{"compound": "Ga₃AlSbPAs₂", "space_group": "Pm, No. 6", "system": "+1.5% biaxial strain in the (001) plane, other dimensions held", "method": "PBEsol", "remark": "doubtful", "hole mass (harmonic mean over directions) [m_e]": 0.289}
{"compound": "ZrSi₅N₈", "space_group": "Pm, No. 6", "method": "GLLB-SC", "hole mass (harmonic mean over directions) [m_e]": 1.439}
{"compound": "CdZrO₂Br₂", "space_group": "P4mm, No. 99", "system": "at 2 GPa", "method": "r2SCAN+rVV10", "hole mass (harmonic mean over directions) [m_e]": 1.552}
{"compound": "rock-salt thallium monobromide", "system": "on the lattice of TlI", "experiment": "unstrained TlBr (cubic, Pm-3m): hole mass 0.7 m_e (polaron)", "method": "PBE", "hole mass (harmonic mean over directions) [m_e]": 0.692}
{"compound": "Li2CdSiO4", "space_group": "C2/m", "method": "PBE", "hole mass (harmonic mean over directions) [m_e]": 1.296}
{"compound": "indium aluminum antimonide (InAlSb₂)", "space_group": "P4̄m2, No. 115", "method": "revTPSS", "hole mass (harmonic mean over directions) [m_e]": 0.107}
{"compound": "hafnium zirconium sulfide (HfZrS₄)", "space_group": "P3̄m1, No. 164", "system": "-2.4% uniaxial strain along [1-100]", "method": "GLLB-SC", "hole mass (harmonic mean over directions) [m_e]": 0.663}
{"compound": "Ga₄B₃P₇", "space_group": "Cm, No. 8", "system": "+3% uniaxial strain along [001]", "method": "PBE", "hole mass (harmonic mean over directions) [m_e]": 0.276, "energy relative to the unstrained cell [meV/atom]": 9.720, "uniaxial stress, positive in tension [GPa]": 6.262}
{"compound": "lead titanium tin oxide (Pb₂TiSnO₆)", "space_group": "Pmm2, No. 25", "system": "+1.5% biaxial strain in the (001) plane, other dimensions held", "method": "LDA", "hole mass (harmonic mean over directions) [m_e]": 0.581, "energy relative to the unstrained cell [meV/atom]": 6.260, "mean in-plane stress, positive in tension [GPa]": 5.008}
{"compound": "GeSiO₄", "space_group": "P2₁, No. 4", "system": "-3.6% biaxial strain in the (100) plane, other dimensions held", "method": "PBE", "remark": "doubtful", "hole mass (harmonic mean over directions) [m_e]": 2.689}
{"compound": "Al₂TeSe", "space_group": "R3m, No. 160", "method": "PBE+D3(BJ)", "hole mass (harmonic mean over directions) [m_e]": 0.328}
{"compound": "GeHf5N8", "space_group": "Pm", "method": "PBEsol", "remark": "doubtful", "hole mass (harmonic mean over directions) [m_e]": 1.700}
{"compound": "CsAu3AsCl", "space_group": "P3m1", "method": "PBE", "hole mass (harmonic mean over directions) [m_e]": 0.330, "elastic constant C11 [GPa]": 25.14, "elastic constant C12 [GPa]": 9.95, "elastic constant C13 [GPa]": 6.68, "elastic constant C33 [GPa]": 8.99}
{"compound": "SnGeSeTe", "space_group": "Pmc2₁, No. 26", "system": "-2% biaxial strain in the (100) plane", "method": "r2SCAN+rVV10", "hole mass (harmonic mean over directions) [m_e]": 0.262, "energy relative to the unstrained cell [meV/atom]": 3.772, "mean in-plane stress, positive in tension [GPa]": -1.077}
{"compound": "Rb3LiGe4", "space_group": "Pnma", "method": "PBE+D3(BJ)", "remark": "doubtful", "hole mass (harmonic mean over directions) [m_e]": 0.625}
{"compound": "H₄MnO₂Br₂", "space_group": "C2/m, No. 12", "system": "+3% uniaxial strain along [010], other dimensions held", "method": "r2SCAN", "remark": "not the ground state", "hole mass (harmonic mean over directions) [m_e]": 1.537, "largest spin moment on one atom [μB]": 4.549, "energy relative to the unstrained cell [meV/atom]": 1.139, "uniaxial stress, positive in tension [GPa]": 1.073}